DFT results

crystal & symmetry & method & formation enthalpy [eV atom⁻¹] \\
\hline
monoclinic barium strontium tin arsenide BaSrSn4As4 & P2/m, No. 10 & r2SCAN+rVV10+SOC & -0.7 \\